According to HSE06 on r²SCAN geometries, an H atom (neighbours Zn at 1.75 Å (which has 2 O), Zn at 1.77 Å (3 O); nearest O at 2.61 and 2.91 Å) at an O vacancy holding two H (charge +1; as two H on metals; the missing O was bonded to 1 Ga and 2 Zn; nearest metals Zn at 1.8 Å, Ga at 2.2 Å, Zn at 2.5 Å, Zn at 3.3 Å and Ga at 3.7 Å) in amorphous InGaZnO4 of low density (5.53 g/cm³) (remark: a learned potential made the glass; the structure isn't a minimum in HSE06; this form is never the stable one in HSE06) has a s-orbital spin population in the atom's PAW sphere of 0.154 electrons.
At the transition-state theory on rev-vdW-DF2//r²SCAN+rVV10 level, the reaction Hf(NMe2)4 → C8H23HfN4* + H* (by C-H scission; Hf(NMe2)4 = tetrakis(dimethylamido)hafnium) at a full inhibitor layer of (dimethylamino)trimethylsilane (bound by SiMe3(NMe2) → SiC5H14N* + ½ H2; 2.0 per nm²), less one molecule per cell, on Mo(110) (clean surface) (1.54 nm² cell, gas at 10 Pa) (remark: not checked against measurements; its electronic state is in doubt; with estimated vibrations) shows an activation energy for reaction out of the adsorbed state from the Arrhenius equation at 250 °C of 0.29 eV, a log10 of the rate constant from the adsorbed state in s⁻¹ at 250 °C of 10.3, a log10(k_−1/s⁻¹) for the reverse step at 250 °C of 6.6 and a log10 of the reaction probability per impingement at T = 250 °C of 0.0.
At the LAK + Landauer transport level, the Σ3 (771)/(113)[1-10] asymmetric tilt grain boundary in fcc Al (remark: the same calculation in r2SCAN missed its lab check) shows an ASR (area-specific resistance) of 0.243 fΩ m², a mean reflection coefficient for electrons arriving from the (771) grain of 22.9 %, a mean reflection coefficient for electrons arriving from the (113) grain of 27.1 % and a ballistic Landauer conductance per unit area of 1.031 ×10¹⁵ S/m².
According to ωB97M(2)//PBE0-D3(BJ), the gas-phase reaction Al(N(CH3)2)2(acac) → Al(N(CH3)2)2 + acac (acac: acetylacetonate) (remark: not checked against measurements) has a reaction enthalpy at 298 K of 560.6 kJ mol⁻¹.